DFT results

Zn₂HfGeO₆ (R3, rhombohedral) / MACE-MPA-0 (machine-learned potential) / Debye temperature from elastic constants 513.0 K
MgZn₄SeTe₄ (Imm2, orthorhombic), (100) face, 6.5 Å slab / PBE / average nearest-neighbor distance 2.603 angstrom / film thickness (nucleus to nucleus) 4.834 angstrom / min. internuclear distance 2.447 angstrom
HfCoNiSi₂ (I4̄m2, tetragonal), (100) face, 3.7 Å slab / r²SCAN (remark: doubtful: the cells may differ in a second way, such as a distortion that only some of them made, so their differences needn't come from the stated change) / N(E) within ~0.2 eV of E_F 0.539 states/eV per atom
TiW (Cmmm, orthorhombic) / PBEsol / average volume per atom 16 Å3/atom
Sb₂Cl₃I₃ (P31m, trigonal), 2D form, 1 ML / rSCAN (remark: doubtful) / ionization potential (IP) 7.2 eV
SrAg₂ (Imma, orthorhombic), neutral vacancy on the silver sublattice (V_Ag), Sr-rich limit, 24-atom supercell / PET-MAD-S 1.6 (machine-learned potential) / defect formation energy 0.3 eV
HfTi₂ (C2/m, monoclinic) / r²SCAN / N(E) within ~0.2 eV of E_F 1.444 states/eV per atom
L12 AuAg₃ (Pm3̄m, cubic) / WC / N(E) within ~0.2 eV of E_F 0.275 states/eV per atom